DFT results

fcc Cu(111) with one adsorbed Cu atom per cell (89 Å² surface cell) was studied in r2SCAN meta-GGA, where its mean Cu-Cu bond length between added atoms and the substrate equals 2.35 Å.